Computed values

At the PET-OMat-S (machine-learned potential) level, a Zn-for-Cu substitution in copper gallium iodide CuGaI4 (I-4) (1 out of 5) (remark: doubtful: it relaxed to a cell whose proportions differ from the given one's by over 8%) shows a substitution energy E_sub of -0.18 eV.
According to PET-OMat-S (machine-learned potential), P substituting for Se in MoNbS2Se2 (P-6m2) (1 in 8) (remark: doubtful: it includes the strain energy of another functional's geometry) has a substitution energy E_sub of 1.21 eV.
At the r²SCAN level, P substituting for Te (next to 2 Bi and 1 Sb) in Sc2BiSbSe4Te2 (P1) (1 in 6) (remark: doubtful: it includes the strain energy of another functional's geometry) shows a substitution energy E_sub of 0.89 eV.
According to revPBE, a Te-for-I substitution in PbFCl-type BaFI (1 out of 8) (remark: doubtful: it includes the strain energy of another functional's geometry) has a substitution energy E_sub of 2.52 eV.
At the rev-vdW-DF2 level, a Se-for-S substitution (site 1 of 3) in Mo1 S3 Te1 W1 (P3m1) (1 out of 12) shows a substitution energy E_sub of 0.58 eV.
At the revPBE+D3(BJ) level, C substituting for N (next to 2 Ge and 2 Si) in Ge3Si3N8 (R-3m) (1 in 16) (remark: doubtful: it includes the strain energy of another functional's geometry) shows a substitution energy E_sub of 3.60 eV.
According to MACE-MPA-0 (machine-learned potential), a C-for-N substitution in Cu2 F1 N1 (P-4m2) (1 out of 8) has a substitution energy E_sub of 0.97 eV.
According to r²SCAN, Te substituting for As in InAl3AsPSb2 (Pmm2) (1 in 4) has a substitution energy E_sub of 1.05 eV.
At the PET-OMAD-S (machine-learned potential) level, S substituting for N in WMoN2 (P63/mmc) (1 in 16) shows a substitution energy E_sub of 1.91 eV.
At the GGA-PBEsol level, a Bi-for-Nb substitution in zirconium tantalum niobium nitride Zr2TaNbN4 (Pmm2) (1 out of 4) shows a substitution energy E_sub of 6.39 eV.
According to PET-OMAD-S (machine-learned potential), Li substituting for Ge (site 2 of 2) in Ge2BiSb3Te8 (P1) (1 in 4) (remark: doubtful) has a substitution energy E_sub of -1.04 eV.
At the GGA-PBEsol level, W substituting for Hf in SrHfSb4 (Aem2) (1 in 4) (remark: doubtful: it includes the strain energy of another functional's geometry) shows a substitution energy E_sub of 3.27 eV.